Calculated properties

At the HSE06 level, V6Ti2C4AsP3 (Cm) (remark: doubtful: it includes the strain energy of another functional's geometry) shows an energy of mixing ΔE_mix (reference states: TiV3C2P2 and TiV3C2As2, both in space group P3m1) of 6.768 meV atom⁻¹.